{"formula": "β-trisilicon tetranitride", "case": "Si vacancy defect next to a N vacancy defect, defect charge -3, at the N position coordinated by 3 silicon atoms at 1.73 Å", "xc": "r2SCAN", "remark": "the vacancy's electrons may be shared out unevenly", "avg. Bader charge (2 Si sites, 2.1 Å from defect center) [e]": 2.28, "Bader charge of one N atom 2.2 Å from the defect center [e]": -2.20, "avg. Bader charge (2 N sites, 2.3 Å from defect center) [e]": -2.21, "Bader charge of one N atom 2.7 Å from the defect center [e]": -2.28, "avg. Bader charge (2 Si sites, 3.0 Å from defect center) [e]": 3.08, "avg. Bader charge (2 N sites, 3.0 Å from defect center) [e]": -2.32}
{"formula": "bare CoSi2(111) slab whose topmost trilayer is Si–Co–Si", "case": "surface Si atom (bonded to 3 Co and 3 Si, and to Co of the adsorbate; 0.1 Å above the adsorbate-free surface's top heavy atom) beside reacted Co2(CO)8 (split into 2 × C4CoO4 (on Co and Si)), at a coverage of 0.91/nm²", "xc": "r2SCAN on r2SCAN+rVV10 geometries", "remark": "other products may be lower", "ground-state Bader charge of Si [e]": 0.51, "net Bader charge of the core-ionized silicon atom, core-hole charge included [e]": -0.37}
{"formula": "4H-SiC", "sg": "P63mc", "case": "O on C's site next to interstitial H, 4H polytype, charge +1, on the C site with 4 Si at 1.88 to 1.90 Å", "xc": "r2SCAN", "Bader charge of one Si atom 1.6 Å from the defect center [e]": 2.75, "Bader charge of one Si atom 2.0 Å from the defect center [e]": 2.67, "avg. Bader charge (2 Si sites, 2.3 Å from defect center) [e]": 2.81, "avg. Bader charge (2 C sites, 2.7 Å from defect center) [e]": -2.70, "avg. Bader charge (4 C sites, 3.0 Å from defect center) [e]": -2.73, "Bader charge of one C atom 3.1 Å from the defect center [e]": -2.70}
{"formula": "adsorbate-free Rh (111) facet", "case": "Si atom (in H3NSi3; bonded to H and N, and to 3 Rh of the surface; one of 3 alike) of reacted trisilylamine (split into H3NSi3 (on Rh) and 6 × H (on Rh)), at a coverage of 1.01/nm²", "xc": "r2SCAN on r2SCAN+rVV10 geometries", "remark": "other products may be lower", "ground-state Bader charge of Si [e]": 2.08, "net Bader charge of the core-ionized silicon atom, core-hole charge included [e]": 1.06, "Bader electrons gained by the adsorbate upon core-hole creation (overestimates the charge transfer)": 1.65}
{"formula": "bare Si(100), with buckled dimers (p(2×2))", "case": "surface Si atom (bonded to 3 Si, and to I of the adsorbate; 0.5 Å below the adsorbate-free surface's top heavy atom) beside intact adsorbed SiI4, coverage 0.85 per nm²", "xc": "r2SCAN on r2SCAN+rVV10 geometries", "remark": "at best metastable, as a reacted form is lower", "ground-state Bader charge of Si [e]": -0.19, "net Bader charge of the core-ionized silicon atom, core-hole charge included [e]": -0.95}
{"formula": "dehydrated a-SiO2 (strained, exposed Si sites, 1.4 free OH nm⁻²)", "case": "surface Si atom (bonded to H and 3 O; 1.4 Å below the adsorbate-free surface's top heavy atom) beside reacted SiH3(NiPr2) (split into C6H16NSi (on O) and H (on Si)), at a coverage of 0.69/nm²", "xc": "r2SCAN on r2SCAN+rVV10 geometries", "remark": "one small patch, and a learned potential made the glass; the surface is metastable, as it has a lower form; other products may be lower", "ground-state Bader charge of Si [e]": 3.10, "net Bader charge of the core-ionized silicon atom, core-hole charge included [e]": 3.10}
{"formula": "InGaZnO4", "sg": "P2/m", "case": "Si on Ga's site next to interstitial O, Ga and Zn ordered in rows, charge +1, on the O site with 1 Ga at 1.94 Å and 3 In at 2.21 to 2.23 Å, atom: Si with 5 O at 1.70 to 1.81 Å, part of the defect", "xc": "r2SCAN", "ground-state Bader charge of Si [e]": 3.21}
{"formula": "single interstitial Si atom in a-Ta50Si20N30", "case": "largest-void insertion with ionic relaxation, mean of the per-site values", "xc": "r2SCAN", "remark": "a learned potential made the glass", "Bader partial charge of silicon at rest, not at the saddle point [e]": -0.38, "Bader volume of Si at its equilibrium site [Å³]": 16.1, "magnetic moment on Si at its relaxed site [μB]": 0.0, "nearest-neighbour distance from Si at its equilibrium position [angstrom]": 2.14}